DFT results

When UCo2Si2 (space group C2/m) is calculated with r2SCAN meta-GGA, the formation energy is -0.56 eV/atom.
When Sr6HfO8 (space group Fm-3m) is calculated with r2SCAN0, the clamped-ion dielectric permittivity ε(∞) is 3.09, the min. optical phonon freq. (Γ point) is 73 cm⁻¹ and the ω_max(Γ) with LO–TO splitting is 604 cm⁻¹.
We ran r2SCAN meta-GGA on fergusonite lutetium niobate and found that its G-modulus is 65 GPa and its E-modulus is 172 GPa.
When Hf2TiC2 (space group C2/m) is calculated with r2SCAN meta-GGA, the bulk modulus B_0 is 187 GPa.
When CdIn2GeN4 (space group I-42m) is calculated with QSGW, the calculated band-gap energy is 1.79 eV.
We ran r2SCAN+rVV10 on lithium titanium silicate (space group P4/nmm) and found that its CBM effective mass is 2.94 m₀.
When molybdenum disulphide (space group P63/mmc) is calculated with DD-r2SCANH with spin-orbit coupling, the E_g^dir − E_g (DD-r2SCANH) is 1.06 eV.
When In3AsO7 (space group C2221) is calculated with G0W0 with spin-orbit coupling, the calculated band-gap energy is 2.81 eV.